CCCCC adsorbed on the Ru(10-15) surface by rev-vdW-DF2 -> total net Bader charge summed over the adsorbate atoms -1.71 e, change in work function due to adsorption of one adsorbate per 1.35 nm² 0.13 eV, harmonic ν_max of the adsorbate 1277 cm⁻¹
SiH3(OH) adsorbed on the α-cristobalite SiO2 (101) surface (4.9 single silanols nm⁻²), adsorbed as the whole molecule, 0.61 per square nanometre by r2SCAN+rVV10 -> q_ads (Bader, net) 0.02 e, E_vac(after adsorption) − E_vac(before adsorption) -0.19 eV
atomic F adsorbed on Mo(110) precovered with 10.7 F per nm², 1.12 nm² cell by rev-vdW-DF2 (remark: the layer rearranges into a higher form than its reference, and a lower one may exist; the layer has a lower arrangement that the search missed) -> total net Bader charge summed over the adsorbate atoms -0.69 e, adsorption-induced work function change 0.21 eV, harmonic ν_max of the adsorbate 378 cm⁻¹
SiH2F adsorbed on the Ir(111) surface by rev-vdW-DF2 -> total net Bader charge summed over the adsorbate atoms 0.42 e, change in work function due to adsorption of one adsorbate per 1.03 nm² 0.17 eV, harmonic ν_max of the adsorbate 2117 cm⁻¹
SiF3 adsorbed on the Rh(111) surface by rev-vdW-DF2 -> total net Bader charge summed over the adsorbate atoms 0.15 e, change in work function due to adsorption of one adsorbate per 1.01 nm² 0.69 eV, harmonic ν_max of the adsorbate 854 cm⁻¹
InCl3 adsorbate on a fluorinated α-Al2O3(0001) slab, 15.3 bridging F atoms/nm², adsorbed as the whole molecule, 0.73 per square nanometre by r2SCAN+rVV10 -> q_ads (Bader, net) 0.04 e, E_vac(after adsorption) − E_vac(before adsorption) 0.28 eV